Calculated properties

Formula	Symmetry	Case	Functional	Remark	Result
zinc-blende InP	F-43m	Pd on In's site, net spin 2 μB at charge -1 and 1 μB at charge -2	DFT-r2SCAN	the spin is unsure; one charge would lose its carrier to a band; such energies were too low in their lab check	E_abs for electron photoemission to the conduction band from q = -2 (vertical) 0.15 eV; photon energy of vertical emission on hole capture at charge -2, if radiative 0.88 eV
C-type yttrium oxide	-	Y-site Ti, at the Y site with 6 O neighbors (average distance 2.28 Å), spin moment 1 μB in the +2 charge state and 0 μB in the +1 charge state, with the +1 charge state in a metastable structure	DFT-r2SCAN	one charge would lose its carrier to a band; the host also self-traps holes; such energies were too low in their lab check	vertical photoionization energy for hole emission from charge state +2 0.79 eV
rock-salt magnesium oxide	-	Mg-site Fe, total spin moment of 4 μB in the 0 charge state and 3 μB in the -1 charge state	DFT-r2SCAN	such energies were too low in their lab check	E_abs for electron photoemission to the conduction band from q = -1 (vertical) 1.83 eV; photon energy of vertical emission on hole capture at charge -1, if radiative 3.86 eV
hafnium oxide	Pca2₁, No. 29	Hf-site W, total spin moment of 0 μB in the -4 charge state and 1 μB in the -5 charge state	HISS	one charge is never the lowest (negative U); an unsure charge correction; such values missed their lab check	E_abs for electron photoemission to the conduction band from q = -5 (vertical) 1.50 eV; photon energy of vertical emission on hole capture at charge -5, if radiative 5.47 eV
diamond-cubic Ge	Fd-3m	Al on Ge's site next to N on Ge's site, net spin 0 μB at charge 0 and 1 μB at charge -1	DFT-HSE06	one charge is never the lowest (negative U); such energies were too low in their lab check	E_abs for electron photoemission to the conduction band from q = -1 (vertical) 0.76 eV
anatase (titanium dioxide)	-	O-site N, total magnetic moment 1 μB for q = +4 and 2 μB for q = +3, metastable configuration at q = +4	DD-r2SCAN	it has rearranged away from the named sites; one charge is never the lowest (negative U); such values missed their lab check	E_abs for electron photoemission to the conduction band from q = +3 (vertical) 3.89 eV
diamond cubic silicon	-	complex of a Ge substitutional and a Si interstitial, total spin moment of 0 μB in the +2 charge state and 1 μB in the +1 charge state	DFT-r2SCAN	one charge is never the lowest (negative U); such energies were too low in their lab check	E_abs for electron photoemission to the conduction band from q = +1 (vertical) 0.69 eV; photon energy of vertical emission on hole capture at charge +1, if radiative 0.08 eV
sphalerite zinc selenide	-	Se vacancy, total spin moment of 1 μB in the +1 charge state and 0 μB in the 0 charge state	DFT-r2SCAN	one charge is never the lowest (negative U); such energies were too low in their lab check	vertical photoionization energy for hole emission from charge state +1 1.84 eV
wurtzite gallium nitride	P6₃mc, No. 186	complex of N-site P and a Ga vacancy, total spin moment of 1 μB in the 0 charge state and 0 μB in the -1 charge state	DFT-HSE06	the same atoms are lower as another defect; it has rearranged away from the named sites; one charge would lose its carrier to a band; such energies were too low in their lab check	E_abs for electron photoemission to the conduction band from q = -1 (vertical) 1.99 eV; photon energy of vertical emission on hole capture at charge -1, if radiative 1.22 eV
monoclinic gallium oxide	-	Ga-site As, 4-fold O-coordinated Ga site, mean distance 1.84 Å, total magnetic moment 0 μB for q = +2 and 1 μB for q = +1	HISS	one charge is never the lowest (negative U); such values missed their lab check	E_abs for electron photoemission to the conduction band from q = +1 (vertical) 3.41 eV
rutile germanium dioxide	-	Ge-site Co, total magnetic moment 0 μB for q = -1 and 1 μB for q = -2, metastable configuration at q = -2	DFT-r2SCAN	a lower electronic state was found; one charge would lose its carrier to a band; such energies were too low in their lab check	E_abs for electron photoemission to the conduction band from q = -2 (vertical) 0.18 eV; photon energy of vertical emission on hole capture at charge -2, if radiative 2.33 eV
A-lanthanum oxide	-	La-site Ni, total spin moment of 1 μB in the -2 charge state and 0 μB in the -3 charge state	DFT-HSE06	it has rearranged away from the named sites; a lower electronic state was found; such energies were too low in their lab check	E_abs for electron photoemission to the conduction band from q = -3 (vertical) 1.99 eV
monoclinic zirconia	P2₁/c, No. 14	Zr-site Ga, total spin moment of 1 μB in the 0 charge state and 0 μB in the -1 charge state	DFT-HSE06	the same atoms are lower as another defect; the host also self-traps holes; such energies were too low in their lab check	vertical photoionization energy for hole emission from charge state 0 2.24 eV
CuAu-I ordered In₀.₅Ga₀.₅As	P4̄m2, No. 115	Ga-site Re, total spin moment of 1 μB in the +1 charge state and 0 μB in the 0 charge state	DFT-r2SCAN	one charge would lose its carrier to a band; such energies were too low in their lab check	E_abs for electron photoemission to the conduction band from q = 0 (vertical) 0.06 eV; photon energy of vertical emission on hole capture at charge 0, if radiative 0.24 eV
ordered Hf₀.₅Zr₀.₅O₂	Pc, No. 7	oxygen–zirconium divacancy, O site, 1 Hf + 2 Zr neighbours at a mean 2.11 Å, net moment 1 μB at charge -1 and 0 μB at charge -2	DFT-r2SCAN	one charge is never the lowest (negative U); the host also self-traps holes; such energies were too low in their lab check	vertical photoionization energy for hole emission from charge state -1 2.04 eV
bixbyite indium oxide	-	O-site As, total magnetic moment 0 μB for q = +5 and 1 μB for q = +4, metastable configuration at q = +5	DD-r2SCAN	it has rearranged away from the named sites; one charge is never the lowest (negative U); an unsure charge correction; such values missed their lab check	E_abs for electron photoemission to the conduction band from q = +4 (vertical) 3.22 eV
α-beryllium oxide	-	Be-site B, total magnetic moment 1 μB for q = -2 and 0 μB for q = -3, metastable configuration at q = -3	DFT-r2SCAN	it has rearranged away from the named sites; one charge is never the lowest (negative U); such energies were too low in their lab check	E_abs for electron photoemission to the conduction band from q = -3 (vertical) 3.00 eV; photon energy of vertical emission on hole capture at charge -3, if radiative 5.56 eV
alpha-Al2O3	R-3c	Cl on O's site, net spin 1 μB at charge 0 and 0 μB at charge -1	HISS	one charge is never the lowest (negative U); such values missed their lab check	E_abs for electron photoemission to the conduction band from q = -1 (vertical) 3.41 eV; photon energy of vertical emission on hole capture at charge -1, if radiative 6.04 eV
rutile tin dioxide	-	Sn-site Au, total spin moment of 0 μB in the +1 charge state and 1 μB in the 0 charge state	DFT-r2SCAN	such energies were too low in their lab check	E_abs for electron photoemission to the conduction band from q = 0 (vertical) 1.60 eV; photon energy of vertical emission on hole capture at charge 0, if radiative 0.17 eV
β-silicon nitride	-	complex of N-site O and a N vacancy, N sites: CN = 3 to Si, d_avg = 1.73 Å, and CN = 3 to Si, d_avg = 1.74 Å, M = 0 μB (q = -2), 1 μB (q = -3)	DFT-HSE06	such energies were too low in their lab check	E_abs for electron photoemission to the conduction band from q = -3 (vertical) 1.66 eV; photon energy of vertical emission on hole capture at charge -3, if radiative 4.10 eV
3C-silicon carbide	-	Si-site Co, total spin moment of 4 μB in the -1 charge state and 3 μB in the -2 charge state	DFT-r2SCAN	the spin is unsure; such energies were too low in their lab check	E_abs for electron photoemission to the conduction band from q = -2 (vertical) 0.21 eV; photon energy of vertical emission on hole capture at charge -2, if radiative 1.51 eV